Crystal, Space group, System, Functional, Remark, Result
bixbyite indium oxide, -, "Sr incorporated on the In sublattice (Sr_{In}), site 8a, first coordination shell 6 × O, average site–O distance 2.18 Å", r²SCAN, this charge state isn't settled, Bader charge of the Sr atom in charge state +2 1.59 e; Bader charge of the Sr atom in charge state -1 1.59 e
monoclinic hafnium oxide, No. 14, Sr incorporated on the Hf sublattice (Sr_{Hf}), r²SCAN, -, Bader charge of the Sr atom in charge state +2 1.63 e; Bader charge of the Sr atom in charge state 0 1.58 e; Bader charge of the Sr atom in charge state -2 1.57 e